Calculated properties

## amorphous GaZnO_x (Ga/Zn = 1/1), H atom (of a hydroxyl; nearest O at 1.028 and 1.54 Å; its O has Zn at 1.99 Å (which has 4 O), Zn at 2.01 Å (4 O), Zn at 2.04 Å (4 O)) at interstitial H (charge -1; as a hydroxyl; nearest metals Zn at 2.2 Å, Zn at 2.3 Å, Zn at 2.4 Å, Zn at 2.5 Å and Zn at 2.8 Å)
HSE06 on r2SCAN geometries results
remark: such values missed their lab check, which had only other elements; a learned potential made the glass; metals trap two of the electrons; includes a lasting rearrangement of the glass
C_Q(²H): 0.137 MHz
quadrupolar asymmetry: 0.09

## CH3OH adsorbed on Ru(0001) precovered with 2.0 CH2CHCHCH2 per nm², 1.02 nm² cell
RPBE//rev-vdW-DF2 results
remark: the same calculation in rev-vdW-DF2 missed its lab check on clean surfaces
adsorption energy (negative values indicate binding): 0.16 eV

## surface reaction SiCl_ads + H_ads → HCl_ads + Si_ads on Rh(100)
harmonic transition-state theory on rev-vdW-DF2 results
remark: this method missed its lab check on barriers; the path's real top is probably higher; probably too high; only an estimate, as no saddle converged; a reactant or product has no intact minimum
200 °C forward rate constant per site at unit coverages, log10(k/s⁻¹): -4.9
300 °C forward rate constant per site at unit coverages, log10(k/s⁻¹): -1.4
400 °C forward rate constant per site at unit coverages, log10(k/s⁻¹): 1.0

## boron in place of an tantalum atom in amorphous TaC, mean value over the sites sampled
PBEsol on r2SCAN geometries results
remark: not checked against measurements; a learned potential made the glass
substitutional defect formation energy (bulk B and bulk Ta reservoirs): 3.10 eV

## the reaction TiCpNCl3* → TiCpCl3* + N* on N/Ti-terminated TiN(100)
optB88-vdW//rev-vdW-DF2 results
remark: this method puts whole depositions too far uphill; an adsorbed state has a lower form, perhaps behind a barrier
energy of reaction with all species adsorbed separately: 2.52 eV

## wurtzite GaN [P63mc], B on Ga's site next to Cd on Ga's site, charge -1, atom: B with 4 N at 1.57 to 1.71 Å, part of the defect
PBEsol ΔSCF on r2SCAN geometries results
remark: such values missed their lab check, which had only other elements
B 1s core-level shift with respect to B_Ga in the 0 charge state: -0.53 eV

## anatase (titanium dioxide), missing titanium atom, net magnetization 0 μB (q = -2), 1 μB (q = -3), metastable geometry for q = -2
DFT-r2SCAN results
remark: one charge is never the lowest (negative U); this method missed its lab check
transition level ε(-2/-3) measured from the VBM: 0.69 eV
transition level ε(-2/-3) measured down from the CBM: 1.83 eV

## bare Al(111) surface, C atom (bonded to H and 2 O, and to Al of the surface) of intact adsorbed HCOOH, adsorbate coverage of 0.91 per nm²
RPBE ΔSCF on r2SCAN+rVV10 geometries results
remark: not checked against measurements
C 1s CLS after adding the surface's pre-adsorption work function (ref. C bonded to H and 2 O in HCOOH gas): -5.11 eV

## TiSi (titanium monosilicide) [Pnma], free-standing [001] NW (diameter 1.06 nm), Ti₁₅Si₁₅ per period, 30 atoms in total
PBEsol on rescaled r2SCAN geometries results
remark: this method missed its lab check on elements' work functions
work function Φ: 4.22 eV

## bcc niobium, chromium–vacancy pair, in the lowest-lying minimum on its diffusion path
DFT-r2SCAN results
remark: the same calculation in PBEsol missed its lab check
lowest principal elastic dipole moment (positive sign: defect expands the lattice): -13.8 eV
intermediate eigenvalue of the elastic dipole tensor (positive for lattice expansion): -13.8 eV
maximum eigenvalue of the elastic dipole tensor P_ij (positive = expansive): -11.7 eV

## amorphous SiO₂ with an areal fluorine density of 4.1 atoms/nm², etch step (*O)SiF3 + HF(g) + H2O(g) → *OH + H2O(g) + SiF4(g) (HF breaking the last Si-O back bond, with H2O as the proton's relay; once the site has reacted with 2 HF), Si site with initial Si-F bond lengths of 1.56, 1.57 and 1.57 Å and Si-O of 1.60 Å, cleavage of the 1.60 Å bond, 1.45 nm² surface cell
RPBE//r2SCAN+rVV10 results
remark: not checked against measurements; one patch of a glass that a learned potential made; one site of one small amorphous model; the surface is metastable, as it has a lower form
ΔE_ads of the co-adsorbed reactant pair (negative if favorable): -0.56 eV
net energy change from isolated reactants to isolated products: -0.66 eV
final-state energy relative to the separated reactants (products still adsorbed): -0.09 eV
energy cost of releasing both volatile products from the surface into the gas phase: -0.57 eV

## the reaction Ir(C2H4)2(Cp)* → Ir(cyclo[CCHCHCHCH])(C2H4)2* + H* on Ir(211) precovered with 1.6 (Cp) per nm², 1.82 nm² cell
r2SCAN+rVV10//rev-vdW-DF2 results
remark: the same calculation in rev-vdW-DF2 missed its lab check on clean surfaces' barriers
saddle-point energy with respect to the gaseous reactant: -3.27 eV
E_TS(covered) − E_TS(clean), both relative to the gas phase: 1.28 eV